DFT results

r2SCAN+D3(BJ) gives NbOBrI2 in C2/m ((010)-plane biaxial strain: +1%) a volume of 30.0 Å³ per atom.